DFT results

| compound | symmetry | system | theory | remark | result |
|---|---|---|---|---|---|
| GaSiS₃ | P3̄1m, no. 162 | valence-band holes | HSE06 with spin–orbit coupling | - | Seebeck coefficient at 600 K and a carrier concentration of 1e+18 cm⁻³ 731 uV/K; Seebeck coefficient at 600 K and a carrier concentration of 1e+19 cm⁻³ 533 uV/K; Seebeck coefficient at 600 K and a carrier concentration of 1e+20 cm⁻³ 334 uV/K; Seebeck coefficient at 600 K and a carrier concentration of 1e+21 cm⁻³ 135 uV/K |
| ordered GeTe₀.₇₅Se₀.₂₅ | R3m, no. 160 | valence-band holes | HSE06 with spin–orbit coupling | - | Seebeck coefficient at 600 K and a carrier concentration of 1e+18 cm⁻³ 349 uV/K; Seebeck coefficient at 600 K and a carrier concentration of 1e+19 cm⁻³ 394 uV/K; Seebeck coefficient at 600 K and a carrier concentration of 1e+20 cm⁻³ 210 uV/K; Seebeck coefficient at 600 K and a carrier concentration of 1e+21 cm⁻³ 61 uV/K |
| GaAlSb2 | R3m | holes | r2SCAN with spin–orbit coupling | The undoped crystal's own electrons and holes change the coefficient by 10 μV/K or more up to 10¹⁸ per cm³ at 600 K and up to 10¹⁹ at 900 K, and the second set's often at heavier doping and lower temperature too. Those values hang on the gap, and on giving electrons and holes the same relaxation time. r2SCAN usually makes a gap too narrow. HSE06 gives these bands a gap of 0.81 eV | Seebeck coefficient at 600 K and a carrier concentration of 1e+18 cm⁻³ 495 uV/K; Seebeck coefficient at 600 K and a carrier concentration of 1e+19 cm⁻³ 314 uV/K; Seebeck coefficient at 600 K and a carrier concentration of 1e+20 cm⁻³ 143 uV/K; Seebeck coefficient at 600 K and a carrier concentration of 1e+21 cm⁻³ 53 uV/K |
| MgZrN₂ | I4₁/amd, no. 141 | n-type carriers | HSE06 with spin–orbit coupling | - | Seebeck coefficient at 600 K and a carrier concentration of 1e+18 cm⁻³ -459 uV/K; Seebeck coefficient at 600 K and a carrier concentration of 1e+19 cm⁻³ -264 uV/K; Seebeck coefficient at 600 K and a carrier concentration of 1e+20 cm⁻³ -100 uV/K |